Calculated properties

Mg₄Zn₄S₇Se [Pm], neutral Va_Zn center (site 4 of 4), 32-atom cell
functional: r2SCAN+D4
M_tot per cell: 2 Bohr magnetons
largest on-site spin moment: 0.487 Bohr magnetons